Simulation summary

TiSnPb$_{2}$O$_{6}$ (space group P4/mmm, no. 123) by DFT-LDA => hole mass (harmonic mean over directions) 0.451 m_e